DFT results

Q: What does r2SCAN+rVV10 give for atomic H adsorbed on hydroxylated α-Al2O3(0001), with 5.1 terminal OH and 5.1 bridging OH per nm² (coverage 0.73 per nm²)?
A: The net Bader charge on the adsorbate is -0.06 e, the vacuum level shift on adsorption is -0.08 eV and the magnitude of the adsorbate's Hirshfeld spin moment is 0.52 μB.